Computed values

- titanium dioxide(B), (001) face, 12.5 Å film: PBEsol average distance from each atom to its closest neighbor 1.851 angstrom, z_max − z_min of the slab's atomic positions 10.87 angstrom, smallest interatomic separation 1.776 angstrom
- Al2Ba (Fd-3m), neutral vacancy on the Ba sublattice, 24-atom cell: PBEsol D(E) averaged from about 0.4 eV below to about 0.4 eV above E_F 0.533 states/eV per atom
- tetradymite-type Sb2SeTe2, 2D sheet, 1 layer: PBEsol+D3 ionisation energy 4.8 eV
- IrRu2WO8 (Cmmm), neutral vacancy on the O sublattice (next to 2 Ru and 1 W), 24-atom cell: LAK D(E) averaged from about 0.4 eV below to about 0.4 eV above E_F 0.527 states/eV per atom
- AgInSe2 (P4/nmm), (100) surface, 5.9 Å film: WC D(E) averaged from about 0.2 eV below to about 0.2 eV above E_F 0.578 states/eV per atom
- beta-platinum(II) iodide (001) surface (P21/c), 10.2 Å film: PBEsol ionisation energy 5.7 eV
- YAlO3 (yttrium orthoaluminate) (R32), Ca substituting for Y, 1 in 8: PBEsol M_tot per cell 0.993 μ_B, maximum local spin moment 0.054 μ_B
- ordered Sn0.5Ge0.5O2 (010) surface (Cmmm), 6.6 Å film: BLYP calculated smallest valence-to-conduction band gap at the same k-point 1.266 eV
- ordered Mg0.25Cd0.75O (Pm-3m): PBEsol (remark: doubtful: the cell and its end members may not have kept one structure) mixing energy relative to CdO and MgO in the Fm-3m structure 77.48 meV per atom
- CuAu-type PtNi (110) surface, 7.7 Å film: PBE workfunction 5.3 eV
- Hf2CN (R-3m), O substituting for N, 1 in 7: r2SCAN substitution energy -1.5 eV
- ordered Sn0.5Ge0.5Se (P21/m): rev-vdW-DF2 V/N 26 Å³ per atom